PbSiGe2 (space group Cm, No. 8) was studied in DFT-PBEsol, where its volume per atom equals 26 Å^3/atom.